## Cu₂O(100) with a bridging OH density of 5.6 nm⁻², as a model of the native oxide on Cu, reaction O-H* + Ru(tmm)(CO)3 → O-Ru(CO)3(tmm·H)* (Ru(tmm)(CO)3 = tricarbonyl(trimethylenemethane)ruthenium) at a full inhibitor layer of acetic acid (bound by AcOH + OH* → C2H3O2* + H2O; 5.6 per nm²), less one molecule per cell,, 1.43 nm² supercell
rev-vdW-DF2//r²SCAN+rVV10 results
remark: not checked against measurements; other bonds change too
E_TS relative to the separated reactants: 1.45 eV
E_a from the adsorbed state: 2.01 eV
transition-state destabilization by the inhibitor (positive if raised), inhibited minus uninhibited surface at their respective best sites: 1.05 eV
final-state energy with products adsorbed, relative to reactants at infinite separation: 1.12 eV

## clean ruthenium (0001) surface, reaction Hf(OtBu)4 → Hf(OtBu)3* + OtBu* (Hf(OtBu)4 = tetrakis(tert-butoxo)hafnium) at a full inhibitor layer of (dimethylamino)trimethylsilane (bound by SiMe3(NMe2) → SiC5H14N* + ½ H2; 1.9 per nm²), 1.57 nm² supercell
rev-vdW-DF2//r²SCAN+rVV10 results
remark: not checked against measurements; from a constrained structure, not a true saddle; the inhibitors move aside, over an unknown barrier
E_TS relative to the separated reactants: 2.75 eV
E_a from the adsorbed state: 2.87 eV
transition-state destabilization by the inhibitor (positive if raised), inhibited minus uninhibited surface at their respective best sites: 4.41 eV

## non-crystalline SiBCN with 8 atom % H (represented by Si₂₈B₂₄N₅₄C₈H₁₀), reaction B-C + H2O → B-OH + H-C of one molecule with one B-C bond, at one representative 1.61 Å B–C bond, attacked B coordinated by 2 N and 1 C, leaving C by 1 B and 3 Si at 102°, 110° and 132° to that bond
PBE0-D3(BJ) on r²SCAN+rVV10 geometries results
remark: barely checked against measurements; the glass is a bond-switching model; other bonds change too; this glass's gap and easiest reactions may be those of defects; probably about 0.2 eV too low, to judge by coupled cluster on molecules; a higher saddle may lie on the way
transition state energy E_TS (referenced to the free gas and pristine glass): 0.96 eV
E_TS − E(lowest state of the molecule beside the bond): 1.60 eV

## hydrogenated amorphous silicon-carbon alloy (a-SiC:H) with 42 at.% H (model composition Si₄₀C₄₄H₆₀), reaction Si-Si + H2 → Si-H + H-Si of one molecule with one Si-Si bond, minimum over the sampled bonds of this type
r²SCAN+rVV10 results
remark: barely checked against measurements; the glass is a bond-switching model; probably about 0.2 eV too low, to judge by coupled cluster on molecules
transition state energy E_TS (referenced to the free gas and pristine glass): 1.55 eV

## amorphous HfO2 with 6.7 OH per nm², reaction [C4H12NSi]* + Ru(tmm)(CO)3 → [C4H12NSi]Ru(tmm)(CO)2* + CO (Ru(tmm)(CO)3 = tricarbonyl(trimethylenemethane)ruthenium) at a full inhibitor layer of bis(dimethylamino)dimethylsilane (bound by SiMe2(NMe2)2 + H* → SiC4H12N* + C2H7N; 1.7 per nm²), 1.19 nm² cell
HSE06-D3(BJ)//r²SCAN+rVV10 results
remark: not checked against measurements; an unconfirmed saddle; one patch of a glass that a learned potential made
E_TS relative to the separated reactants: 1.49 eV
E_a from the adsorbed state: 2.11 eV

## methylated amorphous SiO₂ with 2.8 × 10¹⁴ Si-CH₃/cm² and 1.4 × 10¹⁴ OH/cm² (SiOCH model), reaction O-H* + Ru(dmbd)(CO)3 → O-Ru(CO)3(dmbd·H)* (Ru(dmbd)(CO)3 = tricarbonyl(2,3-dimethylbutadiene)ruthenium) at a full inhibitor layer of bis(dimethylamino)dimethylsilane (bound by SiMe2(NMe2)2 + H* → SiC4H12N* + C2H7N; 0.7 per nm²), 1.45 nm² supercell
ωB97M-V//r²SCAN+rVV10 results
remark: not checked against measurements; one patch of a glass that a learned potential made; the slab may have a lower form
E_TS relative to the separated reactants: 2.64 eV
E_a from the adsorbed state: 3.32 eV
transition-state destabilization by the inhibitor (positive if raised), inhibited minus uninhibited surface at their respective best sites: 2.14 eV
final-state energy with products adsorbed, relative to reactants at infinite separation: 1.86 eV

## clean tungsten (110) surface, reaction [C7H5O]* + MoCl5 → Cl* + [C7H5O]MoCl4* at a full inhibitor layer of benzaldehyde (bound by benzaldehyde → C7H5O* + ½ H2; 2.0 per nm²), 1.48 nm² supercell
optB88-vdW//r²SCAN+rVV10 results
remark: not checked against measurements
E_TS relative to the separated reactants: -0.90 eV
E_a from the adsorbed state: 1.02 eV
final-state energy with products adsorbed, relative to reactants at infinite separation: -1.99 eV

## bare TiN(100), reaction MoO2Cl2 → MoO2Cl* + Cl* at a full inhibitor layer of thiophene (bound by thiophene → C4H3S* + ½ H2; 3.9 per nm²), 1.78 nm² cell
rev-vdW-DF2//r²SCAN+rVV10 results
remark: not checked against measurements; an unconfirmed saddle; its electronic state is in doubt; other bonds change too
E_TS relative to the separated reactants: -1.48 eV
transition-state destabilization by the inhibitor (positive if raised), inhibited minus uninhibited surface at their respective best sites: 1.77 eV